First-principles data

Compound, Space group, Theory, Result
monoclinic CsRb2PuF6, "P21/c, #14", r2SCAN meta-GGA, m*_DOS (electrons) 22 m_0; effective DOS N_c (T = 300 K) 2.6e+21 cm⁻³; ΔE to next CB (same spin) 0.00 eV; energy separation to the opposite-spin conduction band minimum 0.30 eV; density-of-states mass m_d* for holes 24 m_0; N_V (300 K) 2.9e+21 cm⁻³
monoclinic FrLi5(BO3)2, "C2/c, #15", r2SCAN meta-GGA, m*_DOS (electrons) 0.51 m_0; effective DOS N_c (T = 300 K) 9.1e+18 cm⁻³; spacing of the two lowest CBs 1.79 eV; hole effective mass 5.0 m_0; density-of-states mass m_d* for holes 9.6 m_0; N_V (300 K) 7.4e+20 cm⁻³
monoclinic RbAg2BrCl2, "P21/m, #11", r2SCAN+rVV10, m*_DOS (electrons) 0.49 m_0; effective DOS N_c (T = 300 K) 8.6e+18 cm⁻³; spacing of the two lowest CBs 2.60 eV; hole effective mass 5.7 m_0; density-of-states mass m_d* for holes 11 m_0; N_V (300 K) 8.9e+20 cm⁻³
monoclinic BaCo3O6, "C2/m, #12", r2SCAN+U, m*_DOS (electrons) 14 m_0; effective DOS N_c (T = 300 K) 1.4e+21 cm⁻³; ΔE to next CB (same spin) 0.18 eV; hole effective mass 4.7 m_0; density-of-states mass m_d* for holes 6.9 m_0; N_V (300 K) 4.5e+20 cm⁻³
rhombohedral Rb2Nb6VCl18, "R-3, #148", r2SCAN+U, m*_DOS (electrons) 17 m_0; effective DOS N_c (T = 300 K) 1.8e+21 cm⁻³; ΔE to next CB (same spin) 0.00 eV; energy separation to the opposite-spin conduction band minimum 0.00 eV; hole effective mass 7.4 m_0; density-of-states mass m_d* for holes 4.2 m_0
ScPuO4, R-3m, r2SCAN meta-GGA, m*_DOS (electrons) 5.5 m_0; effective DOS N_c (T = 300 K) 3.3e+20 cm⁻³; ΔE to next CB (same spin) 0.08 eV; energy separation to the opposite-spin conduction band minimum 0.88 eV; hole effective mass 2.3 m_0; density-of-states mass m_d* for holes 2.5 m_0
rhombohedral GaSiTe, "R-3m, #166", r2SCAN+rVV10, m*_DOS (electrons) 0.91 m_0; effective DOS N_c (T = 300 K) 2.2e+19 cm⁻³; spacing of the two lowest CBs 0.17 eV; hole effective mass 0.28 m_0; density-of-states mass m_d* for holes 0.42 m_0; N_V (300 K) 6.9e+18 cm⁻³
triclinic CsH3P2O6, "P-1, #2", r2SCAN meta-GGA, m*_DOS (electrons) 1.6 m_0; effective DOS N_c (T = 300 K) 4.9e+19 cm⁻³; spacing of the two lowest CBs 0.09 eV; hole effective mass 21 m_0; density-of-states mass m_d* for holes 16 m_0; N_V (300 K) 1.5e+21 cm⁻³
LiAgPuO4, Imma, r2SCAN meta-GGA, m*_DOS (electrons) 18 m_0; effective DOS N_c (T = 300 K) 2e+21 cm⁻³; ΔE to next CB (same spin) 0.00 eV; hole effective mass 3.8 m_0; density-of-states mass m_d* for holes 4.6 m_0; N_V (300 K) 2.5e+20 cm⁻³
Rb2Ag2PuS4, C2/m, r2SCAN+rVV10, m*_DOS (electrons) 8.4 m_0; effective DOS N_c (T = 300 K) 6.1e+20 cm⁻³; ΔE to next CB (same spin) 0.10 eV; hole effective mass 2.1 m_0; density-of-states mass m_d* for holes 4.9 m_0; N_V (300 K) 2.7e+20 cm⁻³
rhombohedral C16H12I2, "R-3m, #166", r2SCAN+rVV10, m*_DOS (electrons) 1.5 m_0; effective DOS N_c (T = 300 K) 4.7e+19 cm⁻³; spacing of the two lowest CBs 1.22 eV; hole effective mass 1.8 m_0; density-of-states mass m_d* for holes 5.0 m_0; N_V (300 K) 2.8e+20 cm⁻³
orthorhombic YTaO4, "Cmc21, #36", r2SCAN meta-GGA, m*_DOS (electrons) 3.5 m_0; effective DOS N_c (T = 300 K) 1.6e+20 cm⁻³; spacing of the two lowest CBs 0.36 eV; hole effective mass 3.1 m_0; density-of-states mass m_d* for holes 8.0 m_0; N_V (300 K) 5.7e+20 cm⁻³
α-YSF, -, r2SCAN meta-GGA, m*_DOS (electrons) 0.46 m_0; effective DOS N_c (T = 300 K) 7.8e+18 cm⁻³; spacing of the two lowest CBs 1.48 eV; hole effective mass 0.72 m_0; density-of-states mass m_d* for holes 2.0 m_0; N_V (300 K) 7e+19 cm⁻³
orthorhombic TiP2S6, "Fdd2, #43", r2SCAN meta-GGA, m*_DOS (electrons) 6.5 m_0; effective DOS N_c (T = 300 K) 4.1e+20 cm⁻³; spacing of the two lowest CBs 0.00 eV; hole effective mass 2.0 m_0; density-of-states mass m_d* for holes 4.8 m_0; N_V (300 K) 2.6e+20 cm⁻³
orthorhombic YTiF6, "Immm, #71", r2SCAN+U, m*_DOS (electrons) 4.0 m_0; effective DOS N_c (T = 300 K) 2e+20 cm⁻³; ΔE to next CB (same spin) 0.00 eV; energy separation to the opposite-spin conduction band minimum 0.62 eV; hole effective mass 15 m_0; density-of-states mass m_d* for holes 8.9 m_0
tetragonal HgBeTe2, "P-4m2, #115", r2SCAN+rVV10, m*_DOS (electrons) 0.26 m_0; effective DOS N_c (T = 300 K) 3.4e+18 cm⁻³; spacing of the two lowest CBs 1.46 eV; hole effective mass 0.39 m_0; density-of-states mass m_d* for holes 0.82 m_0; N_V (300 K) 1.9e+19 cm⁻³
trigonal Tl2Ba3UO9, "P-3m1, #164", r2SCAN meta-GGA, m*_DOS (electrons) 14 m_0; effective DOS N_c (T = 300 K) 1.3e+21 cm⁻³; spacing of the two lowest CBs 0.02 eV; hole effective mass 1.1 m_0; density-of-states mass m_d* for holes 2.6 m_0; N_V (300 K) 1e+20 cm⁻³
cubic Tb3Ga5O12, "Ia-3d, #230", r2SCAN meta-GGA, m*_DOS (electrons) 0.33 m_0; effective DOS N_c (T = 300 K) 4.8e+18 cm⁻³; spacing of the two lowest CBs 1.11 eV; hole effective mass 5.6 m_0; density-of-states mass m_d* for holes 9.7 m_0; N_V (300 K) 7.6e+20 cm⁻³
tetragonal Ba2YHO3, "P4/nmm, #129", r2SCAN meta-GGA, m*_DOS (electrons) 1.0 m_0; effective DOS N_c (T = 300 K) 2.6e+19 cm⁻³; spacing of the two lowest CBs 0.61 eV; hole effective mass 2.9 m_0; density-of-states mass m_d* for holes 5.5 m_0; N_V (300 K) 3.2e+20 cm⁻³
orthorhombic Sr2LaTa3O11, "Immm, #71", r2SCAN meta-GGA, m*_DOS (electrons) 2.0 m_0; effective DOS N_c (T = 300 K) 7.2e+19 cm⁻³; spacing of the two lowest CBs 0.00 eV; hole effective mass 2.3 m_0; density-of-states mass m_d* for holes 3.3 m_0; N_V (300 K) 1.5e+20 cm⁻³
tetragonal Ag2AuPSe4, "I-4, #82", r2SCAN+rVV10, m*_DOS (electrons) 0.057 m_0; effective DOS N_c (T = 300 K) 3.4e+17 cm⁻³; spacing of the two lowest CBs 1.85 eV; hole effective mass 0.81 m_0; density-of-states mass m_d* for holes 3.6 m_0; N_V (300 K) 1.7e+20 cm⁻³
CsInVCl6, P312, r2SCAN+U+rVV10, m*_DOS (electrons) 1.0 m_0; effective DOS N_c (T = 300 K) 2.6e+19 cm⁻³; ΔE to next CB (same spin) 0.20 eV; density-of-states mass m_d* for holes 19 m_0; N_V (300 K) 2.1e+21 cm⁻³; energy separation to the next valence band of the same spin 0.03 eV
Ta2Se9, C2/c, r2SCAN+rVV10, m*_DOS (electrons) 1.9 m_0; effective DOS N_c (T = 300 K) 6.4e+19 cm⁻³; spacing of the two lowest CBs 0.00 eV; hole effective mass 2.7 m_0; density-of-states mass m_d* for holes 3.5 m_0; N_V (300 K) 1.7e+20 cm⁻³
monoclinic SnSbS2Cl, "P21/m, #11", r2SCAN+rVV10, m*_DOS (electrons) 3.3 m_0; effective DOS N_c (T = 300 K) 1.5e+20 cm⁻³; spacing of the two lowest CBs 0.61 eV; hole effective mass 0.46 m_0; density-of-states mass m_d* for holes 2.5 m_0; N_V (300 K) 9.9e+19 cm⁻³